We ran r2SCAN+rVV10 on AuCdKS2 (P2/c) and found that its avg. Bader vol. (K) is 21.4 Å³, its avg. Bader vol. (Cd) is 17.7 Å³, its avg. Bader vol. (Au) is 27.1 Å³ and its avg. Bader vol. (S) is 30.1 Å³. When Ga3Ni2La3 (C2/m) is calculated with DFT (r2SCAN), the avg. Bader vol. (La) is 23.8 Å³, the avg. Bader vol. (Ni) is 16.7 Å³ and the avg. Bader vol. (Ga) is 24.5 Å³. We ran DFT (r2SCAN) on Au2MnMg (P4/mmm) and found that its avg. Bader vol. (Mg) is 5.5 Å³, its avg. Bader vol. (Mn) is 11.8 Å³ and its avg. Bader vol. (Au) is 25.1 Å³. We ran DFT (r2SCAN) on Ga5AuMg6 (Cmmm) and found that its avg. Bader vol. (Mg) is 6.3 Å³, its avg. Bader vol. (Au) is 34.5 Å³ and its avg. Bader vol. (Ga) is 29.6 Å³. We ran r2SCAN+rVV10 on Gd2BaTe4 (Pnma) and found that its avg. Bader vol. (Ba) is 28.7 Å³, its avg. Bader vol. (Gd) is 19.0 Å³ and its avg. Bader vol. (Te) is 46.2 Å³. We ran DFT (r2SCAN) on Sc8GeP3Te4 (R-3m) and found that its avg. Bader vol. (Sc) is 11.6 Å³, its avg. Bader vol. (Ge) is 30.9 Å³, its avg. Bader vol. (P) is 29.3 Å³ and its avg. Bader vol. (Te) is 36.2 Å³. We ran DFT (r2SCAN) on SnPt2Ba2 (C2/c) and found that its avg. Bader vol. (Ba) is 26.4 Å³, its avg. Bader vol. (Pt) is 28.1 Å³ and its avg. Bader vol. (Sn) is 28.6 Å³. We ran DFT (r2SCAN) on AlZn2Ni5 (I4/mmm) and found that its avg. Bader vol. (Ni) is 12.6 Å³, its avg. Bader vol. (Zn) is 11.0 Å³ and its avg. Bader vol. (Al) is 5.3 Å³.